Simulation summary

We ran r2SCAN ΔSCF on r2SCAN+rVV10 geometries on a surface Al atom (bonded to 5 O; 1.4 Å below the adsorbate-free surface's top heavy atom) beside the adsorbed product of the step O-MoF5* + H2O → O-MoF4(OH)* + HF (earlier: MoF6 binds at O-H and loses F as HF) on hydroxylated α-Al2O3(0001), with 15.3 bridging OH per nm² (coverage 0.73 per nm²) (remark: its lab check passed, but had no case like this; its calibration, in a metal, may not carry over; the product may have lower forms) and found that its binding energy Eb of the aluminum 2p3/2 level with respect to the vacuum level of the surface without adsorbates (calibrated to one measured line) is 78.05 eV.